{"formula": "CoS", "sg": "P4/nmm", "xc": "HSE06+D3(BJ)", "remark": "doubtful: it relaxed to a cell whose proportions differ from the given one's by over 8%", "calculated band gap [eV]": 0.00}
{"formula": "GaAl₃N₂P₂", "sg": "Pm", "case": "+4.5% uniaxial strain along [001]", "xc": "evGW@r²SCAN", "calculated band gap [eV]": 1.83}
{"formula": "FePTe", "sg": "P2₁/c", "xc": "HSE", "calculated band gap [eV]": 1.89}
{"formula": "Sr2Cu2Ga", "sg": "Immm", "xc": "optB86b-vdW", "calculated band gap [eV]": 0.00}
{"formula": "KAuSe", "sg": "Cmcm", "xc": "r²SCANh", "calculated band gap [eV]": 2.82}
{"formula": "Pd6InSn", "sg": "Fm-3m", "xc": "HSE", "calculated band gap [eV]": 0.00}
{"formula": "BeZnTe2", "sg": "P-4m2", "case": "+1.6% uniaxial strain along [110]", "xc": "LDA", "calculated band gap [eV]": 1.66}
{"formula": "Sr₂SnSiO₆", "sg": "P2₁", "xc": "GW (G0W0@HSE06)", "calculated band gap [eV]": 5.55}
{"formula": "SiC", "sg": "P4₂/mnm", "xc": "HSE", "calculated band gap [eV]": 3.03, "experiment": "SiC (phase not stated): band gap = 3.0 eV (indirect)"}
{"formula": "SrPbCd₂O₂S₂", "sg": "P3m1", "case": "on the lattice of SrPbZn2O2S2", "xc": "HSE", "calculated band gap [eV]": 2.69}
{"formula": "SrLu₂S₄", "sg": "Fd3̄m", "xc": "PBEsol+D3(BJ)", "calculated band gap [eV]": 2.49}
{"formula": "RbPbBr3", "sg": "Pnma", "xc": "GGA-PBEsol", "calculated band gap [eV]": 2.68}